According to r2SCAN on HSE06 geometries, the Hg_{Si} defect in β-silicon nitride (charge 0, spin 1, about Cs symmetry, nucleus: Si with 4 N at 1.71 to 1.73 Å, 1.73 Å from the atom with the most spin) has a site spin magnetisation (Voronoi-cell integration) of 0.004 electrons.
According to LAK on r2SCAN geometries, an O atom (bonded to 1 In and 2 Ga at 1.91 to 2.10 Å) in indium gallium oxide (amorphous, 1 In per 2 Ga) (defect-free, melt-quenched sample 3) (remark: such values missed their lab check; a learned potential made the glass) has a ¹⁷O QCC (C_Q) of 3.14 MHz.
According to PBEsol on HSE06 geometries, the (N_{O}–Ga_{Zr}) defect complex in monoclinic zirconia in P2_1/c, No. 14 (charge +3, spin 1/2, on the O site with 3 Zr at a mean 2.09 Å, about C1 symmetry, nucleus: Ga with 4 O at 1.86 to 1.97 Å and 1 N at 1.94 Å, part of the defect, 1.94 Å from the atom with the most spin) has a CQ(⁶⁹Ga) of 29.1 MHz and a site spin magnetisation (Voronoi-cell integration) of 0.018 electrons.
At the optB88-vdW//rev-vdW-DF2 level, NH3(ad) → NH2(ad) + H(ad) on Mo(110) with toluene precoverage 1.1 nm⁻² (simulation cell of 1.75 nm² in the surface plane) (remark: not checked against measurements) shows a surface reaction energy ΔE, each adsorbate in its own cell of -0.93 eV.
According to r2SCAN+rVV10, the etch step HF(g) → F (on 1 La) + H (on 1 OH), with the surface's La-O parted (HF splitting its H-F bond, starting over La and O) on hydroxylated hexagonal La2O3(0001), with 10.0 OH per nm² (periodic slab with a lateral area of 1.20 nm²) (remark: the surface has many forms, and lower ones may exist; the surface is metastable, as it has a lower form; charges from the smooth valence density) has a sum of the Bader charges of the atoms from the gas phase (products adsorbed) of -0.13 e.
According to ωB97M-V//ωB97X-D3(BJ), the reactant complex of the gas-phase ligand exchange Ga(C2H5)3 + SiH3N(CH3)2 → Ga(N(CH3)2)(C2H5)2 + SiH3CH2CH3 (singlet) (remark: not checked against measurements) has an enthalpy change from the free reactants at 298 K of -68.8 kJ/mol.
According to PBEsol on HSE06 geometries, the Y_{Ge} defect in alpha-quartz germanium dioxide (q = 0, S = 1/2, approximately C1 symmetry) (remark: a lower, rearranged state exists) has a total germanium spin population of -0.01 electrons, a total oxygen spin population of 1.02 electrons and a total yttrium spin population of -0.01 electrons.
At the r2SCAN+rVV10 level, the reaction SiHCl* → SiCl* + H* (decomposition of an adsorbed fragment; the group's H moves to a surface Ge atom that is bonded to its site) bridging neighbouring atoms of two dimers in one row (Ge and Ge) on otherwise clean Si(001)-2×1, with its top layer of Ge (2.36 nm² cell) (remark: this method missed its lab check on barriers; the reference surface relaxed to a lower form) shows an activation barrier of 0.99 eV.